Calculated properties

Formula, Case, Theory, Remark, Phonon thermal conductivity degradation (T = 300 K) [%], 300 K thermal resistivity rise due to defects [m K/kW]
4H-SiC, "W substituting for Si (W_Si), 4H polytype, quasi-cubic Si site, charge q = 0, spin moment 2 μ_B, defect density 1 × 10²⁰ cm⁻³, orientational average", PBEsol (partly with r²SCAN force constants) + T-matrix and Boltzmann transport, "the same calculation in r2SCAN missed its lab check; leaves out scattering by the defect's spin or reorientation; from a small supercell, whose images affect the defect strongly", 71, 5.6